CsLiCl2 in P4/nmm, No. 129, substitutional tellurium impurity at the chlorine site (6-fold site), 1 in 16 by OFR2 -> calculated widest gap in the density of states around E_F 3.791 eV, calculated HOMO-LUMO gap 0.000 eV
Zn3Se2Te in I-4m2, No. 119, substitutional sulfur impurity at the selenium site, 1 in 10 by HSE -> calculated widest gap in the density of states around E_F 2.075 eV, calculated HOMO-LUMO gap 2.075 eV
La3ScO6 in R-3, No. 148, neutral vacant scandium site (site 2 of 2), 40-atom cell by HSE -> calculated widest gap in the density of states around E_F 5.106 eV, calculated HOMO-LUMO gap 0.177 eV, net spin magnetic moment per cell 3 μB, max. atomic spin moment m_s 0.192 μB
Mg4Zn4S7Se in Pm, No. 6, neutral vacant sulfur site (site 6 of 7), 32-atom cell by DSH -> calculated widest gap in the density of states around E_F 3.039 eV, calculated HOMO-LUMO gap 3.039 eV